Computed values

bare TiN(100) surface, surface N atom (bonded to 5 Ti, and to Ga of the adsorbate; level with the adsorbate-free surface's top heavy atom) beside intact adsorbed GaMe3, adsorbed at a surface density of 0.86 × 10¹⁴ per cm² by r2SCAN+rVV10 => shortest bond length N-Ti 2.17 Å, longest bond length N-Ti 2.18 Å, bond length N-Ga (to the adsorbate) 2.07 Å
(CH3)3CN(ads) → CH3C(CH2)(CH3)N(ads) + H(ads) on Si-terminated tetragonal MoSi2(112) by r2SCAN+rVV10//rev-vdW-DF2 (remark: the same calculation in rev-vdW-DF2 missed its lab check) => activation barrier from the adsorbed reactant 1.79 eV
V_O near the SiO2/GaN interface on the polar faces of GaN, 4.8 Å into amorphous SiO2 from interface 2 (N face, (000-1), of GaN), site bonded to 2 Si by HSE (remark: one site in one model) => net spin moment (charge state +1) 1 μB, shortest distance across the vacancy, Si-Si (charge state +1) 3.10 Å, largest Hirshfeld spin of one atom, on Si (charge state +1) 0.66 μB
a-HfO2 (6.7 OH/nm²), reaction [C6H13S]* + HfCl4 → Cl* + [C6H13S]HfCl3 at a full inhibitor layer of hexanethiol (bound by HexSH + OH* → C6H13S* + H2O; 4.2 per nm²), less one molecule per cell,, surface cell area 1.19 nm² by optB88-vdW//r2SCAN+rVV10 (remark: not checked against measurements; a lower path may exist; from a constrained structure, not a true saddle; one patch of a glass that a learned potential made; the products lie above the transition state; the top may be a constrained point on the way into the layer) => transition-state energy (relative to the separated reactants) -0.68 eV